Simulation summary

r2SCAN meta-GGA run on H interstitial defect in amorphous InGaZnO₄, cooling rate = 3 K/ps, hydroxyl on Ga and In (O–metal distances 1.92 and 2.18 Å in that order), charge -1, closest O to H outside the hydroxyl at 2.08 Å (remark: a learned potential made the glass; this method's wavenumbers just missed their lab check) finished: O-H stretching frequency in the harmonic approximation = 3613 cm^-1, r(O–H) = 0.971 Å, QTAIM charge of H = 0.59 e